CCHCHC(ads) → 2 CHC(ads) on Ru(101̄5)
functional: rev-vdW-DF2
C-C distance in the transition state (breaking bond): 1.94 Å
magnitude of the transition state's imaginary frequency (rigid slab): 554 cm-1
net Bader charge on the adsorbate in the transition state: -1.29 e
zero-point correction to the forward barrier: -0.10 eV

splitting of CHCHCO* into co-products C₂H₂* and CO* on the (211) face of rhodium
functional: rev-vdW-DF2
C-C distance in the transition state (breaking bond): 1.77 Å
magnitude of the transition state's imaginary frequency (rigid slab): 383 cm-1
net Bader charge on the adsorbate in the transition state: -0.55 e
zero-point correction to the forward barrier: -0.07 eV

ring opening of adsorbed cyclo[CCCCHCH] to adsorbed CCHCHCC on the mixed Al/Ir-terminated IrAl(110) surface
functional: rev-vdW-DF2
C-C distance in the transition state (breaking bond): 2.09 Å
magnitude of the transition state's imaginary frequency (rigid slab): 363 cm-1
net Bader charge on the adsorbate in the transition state: -1.54 e
zero-point correction to the forward barrier: -0.06 eV

splitting of CCHCHCCCO* into co-products CCHCHCC* and CO* on the (111) face of molybdenum
functional: rev-vdW-DF2
remark: the barrier may be too low, as DFT didn't follow the whole path
C-C distance in the transition state (breaking bond): 2.07 Å
magnitude of the transition state's imaginary frequency (rigid slab): 119 cm-1
net Bader charge on the adsorbate in the transition state: -3.09 e
zero-point correction to the forward barrier: -0.05 eV

scission of surface-bound CH₃C into surface-bound CH₃ and a carbon adatom on Ni(111)
functional: rev-vdW-DF2
C-C distance in the transition state (breaking bond): 2.13 Å
magnitude of the transition state's imaginary frequency (rigid slab): 300 cm-1
net Bader charge on the adsorbate in the transition state: -0.49 e
zero-point correction to the forward barrier: -0.07 eV